DFT results

a-InGaZnO (In:Ga:Zn = 2:1:3), O atom (bonded to 2 In and 1 Ga; 3.84 Å from the defect) at interstitial H (charge -1; as a hydroxyl; nearest metals Zn at 2.5 Å, Zn at 2.5 Å, Zn at 2.6 Å, In at 2.7 Å and In at 2.7 Å); HSE06 on r²SCAN geometries (remark: such values missed their lab check; a learned potential made the glass; metals trap two of the electrons, and in HSE06 such forms are almost never as stable as charge +1; includes a lasting rearrangement of the glass; the sign means little, as η is near 1); ¹⁷O C_Q 4.91 MHz
clean W(110), bis(tert-butylimido)bis(dimethylamido)molybdenum adsorbed on a full inhibitor layer of butanal (bound by butanal → C4H7O* + ½ H2; 4.0 per nm²), 1.48 nm² supercell; transition-state theory on r²SCAN+rVV10 (remark: not checked against measurements; with estimated vibrations); log10 k_des (k_des in s⁻¹) for desorption of the intact molecule at 150 °C 12.3
Zn/Zr co-doped zinc-blende GaN (12.5% Zn and 12.5% Zr, as fractions of cation sites), 0 GPa, Ga₃₆Zn₆Zr₆N₄₈ quasirandom supercell, single configuration; r²SCAN+rVV10 (remark: not checked against measurements); energy difference from the wurtzite phase, E − E_wurtzite 5.4 meV per formula unit
gaseous AlCl3(PH3), name: trichloro(phosphine)aluminium; B2GP-PLYP-D3(BJ)//ωB97X-D3(BJ) (remark: not checked against measurements; DFT may falsely share the charge between the ion's pieces); adiabatic ionisation energy (cation relaxes to weakly associated fragments) 9.91 eV
3C-SiC (F-43m) with N on 6.25% of the C sites (3.0×10²¹ cm⁻³), periodic array of neutral dopants, at the undoped r2SCAN lattice, no spin-orbit coupling; TASK on r²SCAN geometries (remark: not checked against measurements); EF relative to the CB edge (undoped host, equal number of excess electrons, jellium countercharge) 1.040 eV
Al on the Hf sublattice paired with a missing O atom at the 180° ferroelectric domain wall on (100) in polar orthorhombic (Pca2₁) Hf₀.₅Zr₀.₅O₂, tetragonal pattern flipped across the wall, polar layers lined up, alternating cation planes stacked along c, complex in the +1 charge state occupying (0, 0, 0) and (0.25, -0.25, 0.25) of the nonpolar parent structure, 3-coordinated oxygen site, one complex every 51 Å² of wall; r²SCAN+rVV10 (remark: not checked against measurements; the defect changes its form as the wall passes; a layer can be half reversed, so the wall's places are only nominal; the wall doesn't stay at some places; the wall slides freely from some places; uncorrected for its images' field, which can attract the wall); Eb to the domain wall (positive if attractive) 1.029 eV
CsCl-type YAu, r2SCAN-relaxed structure; r²SCAN; resistivity–mean free path product, constant-λ approximation 12.1 ×10⁻¹⁶ Ω m²
the reaction MoF5* → MoF4* + F* on Si-terminated hexagonal MoSi2(10-11); optB88-vdW//rev-vdW-DF2 (remark: the same calculation in rev-vdW-DF2 missed its lab check; the surface itself rearranges; it probably has a faster way to split; further bonds break past the saddle); activation barrier relative to the adsorbed reactant 0.16 eV; energy of the activated complex relative to the reactant in the gas phase -2.30 eV
low-density a-InGaZnO₄ (ρ = 4.75 g/cm³), O atom (bonded to 1 In, 1 Ga and 1 Zn; 3.73 Å from the defect) at interstitial H (charge +1; as a hydroxyl; nearest metals Ga at 2.2 Å, Zn at 2.3 Å, Zn at 2.4 Å, In at 3.1 Å and Ga at 3.1 Å); r²SCAN (remark: not checked against measurements; a learned potential made the glass; includes a lasting rearrangement of the glass; without the cell's charged background, about 0.2 eV higher per unit of positive charge; with the core hole its sign may differ); initial-state oxygen 1s core-electron binding energy minus its mean value in the film without defects 0.01 eV; defect-induced initial-state shift in the O 1s binding energy of the same atom 0.02 eV
reaction CHCHC(C(C)(CH))CHCHC* → CHCHCCHCHC* + CHCC* on Ru(10-11); rev-vdW-DF2; TS bond distance of the cleaving C–C bond 1.98 Å; magnitude of the imaginary vibrational wavenumber at the saddle point, slab kept rigid 478 cm^-1; q_Bader(ads) at the TS -1.97 e; zero-point energy correction to the forward activation energy -0.10 eV
gas-phase dissociation Cu(acac)(NCMe) → Cu(acac) + MeCN, NCMe: acetonitrile, acac: acetylacetonato; r²SCAN-D4//ωB97X-D3(BJ) (remark: not checked against measurements); ΔE_diss(0 K) 1.48 eV
zinc-blende GeSi, Bi(Ge), ordered structure, +1 charge state, defect concentration 1×10²⁰ cm⁻³, electron-phonon scattering neglected; r²SCAN + T-matrix and Boltzmann transport (remark: this method missed its lab check on dopants that give free carriers; the real, disordered material conducts heat much less well); phonon heat conductivity at a temperature of 200 K 56.5 W m-1 K-1; phonon heat conductivity at a temperature of 400 K 35.0 W m-1 K-1; phonon heat conductivity at a temperature of 600 K 26.7 W m-1 K-1